DFT results

crystal  space group  method  shear modulus [GPa]  Young's modulus [GPa]
vanadium rhodium antimonide (V2RhSb3)  R-3c  r²SCAN  37  98